1. interstitial C at the (8 -9 1 12)/(3 2 -5 -18) asymmetric grain boundary (64°) of hcp Ru, site no. 78 of 106 in order of increasing energy from a machine-learning potential, 0.8 solutes per nm²: DFT-PBEsol (remark: not checked against measurements; it moved off that site as it relaxed) segregation energy relative to the most stable bulk Ru site (negative = bound) -0.64 eV